formula & space group & system & method & remark & result \\
\hline
amorphous MgAl2O4 & - & one N2 molecule, at one cell's lowest site, centred 2.42 Å from the nearest atom of the undisturbed glass, closest contact N to Al 1.97 Å, at rest & r2SCAN+rVV10 & a learned potential made the glass; the gas is partly an ion, which semilocal DFT favours & Bader charge q_mol of the molecule -0.32 e; intramolecular bond distance 1.112 Å; largest shift in position of a host atom 0.26 Å; strain energy stored in the glass 0.50 eV \\
amorphous 1:1:2 indium-gallium-zinc oxide & - & O atom (bonded to 1 In, 1 Ga and 2 Zn; 2.75 Å from the defect) at an O vacancy holding two H (charge 0; as two H on metals; the missing O was bonded to 2 In and 2 Zn; nearest metals Zn at 1.8 Å, In at 2.2 Å, In at 2.4 Å, Zn at 2.6 Å and Ga at 3.3 Å) & LAK on r2SCAN geometries & such values missed their lab check; a learned potential made the glass & ¹⁷O quadrupolar coupling constant C_Q 1.67 MHz \\
wurtzite ZnO, clean (10-10) surface & - & ordered monolayer of the phosphonic acid C11H26NO3P (R-PO(OH)2 → RPO3H* + H*, R = 11-aminoundecyl, H* on a surface anion) & rev-vdW-DF2 & not checked against measurements; a small difference, which magnifies errors; at one density or more, a proton has passed between the heads, so the equation gives their average form & incremental reaction energy per added molecule (2.98 → 3.98 nm⁻², negative if exothermic) -3.0 eV \\
adjacent Nb_W–C_S complex in free-standing monolayer 2H-WS2 & - & - & hybrid DFT (HSE06) & such sites, shapes and spins missed their lab check & nearest-neighbour C–W distance in charge state -2 2.03 Å; Bader charge of C for the defect in charge state -2 -1.11 e \\
ordered Hf0.5Zr0.5O2 & Pc & Al_Hf defect, M_tot = 1 μ_B at q = 0, M_tot = 0 μ_B at q = -1 & DD-r2SCAN & the same atoms are lower as another defect & configuration coordinate displacement ΔQ for the 0/-1 transition 3.23 amu^½ Å; maximum atomic displacement between charge states 0 and -1 0.22 Å \\
monoclinic gallium(III) oxide & - & Au_Ga defect, RTA solution at 300 K for 1 × 10²⁰ charge-neutral defects per cm³ on octahedral gallium sites & HSE06 (partly with r2SCAN force constants) + T-matrix and Boltzmann transport & the same calculation in r2SCAN missed its lab check & phonon frequency f_50 at 50% of the accumulated κph 2.1 THz; phonon mean free path at 50% cumulative thermal conductivity 69 nm \\
α-cristobalite SiO2(101) surface with a single-silanol density of 4.9 nm⁻² & - & reaction O-Mn(EtCp)* + H2O + H2O → O-Mn(OH)* + EtCpH + H2O (co-reactant's ligand exchange; following O-H* + Mn(EtCp)2 → O-Mn(EtCp)* + EtCpH; the grafted Mn is bonded to one O and one OH of the surface), periodic surface cell, 1.63 nm² & RPBE//r2SCAN+rVV10 & not checked against measurements & energy of co-adsorbing both molecules ahead of reaction (negative when bound) -0.72 eV; reaction energy ΔE, separated reactants → separated products -0.24 eV; energy of the adsorbed products relative to the separated reactants, before desorption -0.61 eV; total desorption energy of the two gaseous products 0.37 eV \\
monoclinic ZrO2 & P21/c & Ga on Zr's site next to Hf on Zr's site, charge -1 & DFT (r2SCAN) & - & ⟨q_Bader⟩ over 2 O atoms at 1.3 Å from the defect centre -1.29 e; Bader charge of one O atom 2.4 Å from the defect center -1.30 e; Bader charge of one O atom 2.5 Å from the defect center -1.30 e; Bader charge of one O atom 2.6 Å from the defect center -1.36 e; Bader charge of one O atom 2.7 Å from the defect center -1.34 e; Bader charge of one O atom 3.0 Å from the defect center -1.36 e \\
surface reaction RhCl(CO)(ads) → RhCl(ads) + CO(ads) on Rh(211) at an initial CO coverage of 5.6 nm⁻² & - & cell cross-section 1.07 nm^2 & r2SCAN+rVV10//rev-vdW-DF2 & the same calculation in rev-vdW-DF2 missed its lab check on clean surfaces' barriers; the saddle has no imaginary mode on a rigid slab; the saddle is mainly another motion than the bond's breaking; the slab's lower magnetic state isn't used & ETS − E(separately adsorbed products) 0.11 eV; ΔΔE_TS (covered − clean, each vs. gas phase) 0.40 eV \\
reaction of Zr(CH3O)3Cl with CH3OH to form Zr(CH3O)4 and HCl in the gas phase & - & - & r2SCAN-D4//ωB97X-D3(BJ) & the same calculation in ωB97M-V missed its lab check on transition metals' reaction enthalpies & reaction enthalpy ΔHr (298 K) 38.5 kJ mol⁻¹ \\
fluorinated (-111) facet of m-HfO2 (θ_F = 18.3 nm⁻²) & - & O atom (bonded to C, and to Hf of the surface) of intact adsorbed CF3COOH, θ = 0.76 nm⁻² & r2SCAN ΔSCF on r2SCAN+rVV10 geometries & its lab check passed, but had no case like this; the surface is metastable, as it has a lower form; a bond of the surface opens & O 1s BE (vs. E_vac of the adsorbate-free surface, one-point calibration to experiment) 539.89 eV; ΔBE(O 1s) vs. the substrate peak 2.06 eV; initial-state O 1s chemical shift referenced to the substrate signal 0.71 eV; O 1s XPS shift due to final-state effects, measured from the substrate's own peak 1.35 eV \\
amorphous In-Ga-Zn oxide (In:Ga:Zn = 2:1:3) & - & Ga atom (bonded to 4 O; 3.99 Å from the defect) at an O vacancy (charge 0; the missing O was bonded to 1 In, 1 Ga and 2 Zn; nearest metals Zn at 1.6 Å, Zn at 1.6 Å, In at 2.0 Å, Ga at 2.3 Å and Zn at 3.3 Å) & HSE06 on r2SCAN geometries & such values missed their lab check; a learned potential made the glass & ⁷¹Ga C_Q 13.5 MHz \\